DFT results

PtOF₂ [No. 29], F_{O} defect by r2SCAN+rVV10 with HSE06 band edges -> charge-state transition level (0/-1) under the CBM 0.22 eV
BaNb₂O₆ [No. 55], Cl_{O} defect, site 4h at 0.2 0.54 0.5 by r2SCAN with HSE06 band edges (remark: further charges may be stable) -> charge-state transition level (+1/0) under the CBM 0.43 eV
Sr₂VN₃ [No. 15], S_{N} defect, site 8f at 0.22 0.34 0.37 by DD-RSH-CAM (remark: further charges may be stable) -> charge-state transition level (+1/0) under the CBM 1.16 eV
weberite-type Ca₂Sb₂O₇, W_{Sb} defect, site 4b at 0 0 0.5 by DD-RSH-CAM (remark: further charges may be stable) -> charge-state transition level (+1/0) under the CBM 1.25 eV
YCuOSe [No. 129], vanadium substituting for Cu by r2SCAN with HSE06 band edges -> charge-state transition level (-1/-2) under the CBM 0.09 eV
Zr₃TiO₈ [No. 121], Hᵢ defect by DD-RSH-CAM -> charge-state transition level (+1/0) under the CBM 1.62 eV, charge-state transition level (0/-1) under the CBM 1.11 eV
BaTi2O5 [Pnma], Cl on O's site, site 4c at 0.1 0.25 0.92 by DD-RSH-CAM (remark: further charges may be stable) -> charge-state transition level (+1/0) under the CBM 1.41 eV
Mg₂Ti₃O₈ [No. 186], Hᵢ defect by DD-RSH-CAM (remark: further charges may be stable) -> charge-state transition level (+1/0) under the CBM 0.93 eV
Lu₆WO₁₂ [No. 148], Cl_{O} defect, site 18f at 0.03 0.18 0.89 by r2SCAN with HSE06 band edges (remark: further charges may be stable) -> charge-state transition level (+1/0) under the CBM 0.69 eV
tetragonal BaTiO3 [P4mm], W on Ti's site by r2SCAN with HSE06 band edges (remark: further charges may be stable; By its imaginary polar vibration the perfect crystal would distort at 0 K, and these numbers are for the undistorted form) -> charge-state transition level (+2/+1) under the CBM 0.20 eV
MoO3 [Pna21], interstitial Cu by r2SCAN with HSE06 band edges (remark: further charges may be stable) -> charge-state transition level (+3/+2) under the CBM 1.52 eV
rock-salt SrO [No. 225], Fe_{Sr} defect by r2SCAN with HSE06 band edges -> charge-state transition level (0/-1) under the CBM 0.40 eV